According to SevenNet-l3i5 (machine-learned potential), V$_{6}$FePd (Pm$\bar{3}$) has a formation energy per atom of -0.15 eV per atom.
At the SevenNet-0 (machine-learned potential) level, AgNiZn (P$\bar{6}$2m) (remark: without LO-TO splitting) shows an ω$_{max}$(Γ) of 248 cm^-1.
At the GGA-PBE level, AuInSTe (R3m) (external pressure of 1.5 GPa) shows a V/N of 28.4 A^3/atom.
According to r²SCAN, Ba2FeNbO6 (P4/mmm) (spins alternating (110) planes) has a largest local spin magnetic moment μ$_{spin}$ of 3.985 μB.